DFT results

crystal & symmetry & case & functional & remark & result \\
\hline
BaAg2SnTeSe3 & P1 & (-111) surface, ending in TeSe over BaAg, from the bulk band edges & HSE06 & - & ionization potential 4.82 eV \\
ordered Mg$_{0.25}$Zn$_{0.75}$Te & #121 & (001) surface, terminated by half a layer of Zn over 2 Te, from the bulk band edges & r2SCAN+rVV10 & - & ionization potential 5.43 eV \\
lanthanum aluminum oxide LaAl$_3$O$_6$ & #15 & - & r2SCAN & - & nearest neighbours (Al–O) 1.72 Å; nearest neighbours (La–O) 2.36 Å \\
Nb$_2$Zn$_3$Al intermetallic & #166 & (01$\bar{1}$2) surface, terminated by half a layer of Nb over 2 Zn and, on the other side, terminated by half a layer of Nb over ZnAl & r2SCAN & - & mean surface energy 2.19 J/m²; mean tensile surface stress averaged over directions 1.5 N/m \\
ZnS & - & Ni migration by the interstitial mechanism, zinc-blende, charge 0 & RPA+ on HSE06's orbitals & this method missed its lab check & migration barrier (in all three dimensions) 0.73 eV \\
Sc2S3 & P-1 & Sc vacancy, site 2i at 0.33 0.75 0.75 & r2SCAN with HSE06 band edges & further charges may be stable & transition level above valence band (+1/-1) 0.57 eV; transition level below conduction band (+1/-1) 1.66 eV; transition level above valence band (-1/-3) 0.57 eV; transition level below conduction band (-1/-3) 1.66 eV \\
barium silver antimonide BaAgSb & #194 & strontium-for-silver substitution & r2SCAN+rVV10 with HSE06 band edges & - & unpaired electrons (charge +1) 0.00; unpaired electrons (charge 0) 1 \\
potassium strontium chromium oxide K$_2$SrCr$_2$O$_8$ & #166 & (0001) surface, terminated by K over 3 O, from the bulk band edges & r2SCAN & - & ionization potential 5.29 eV \\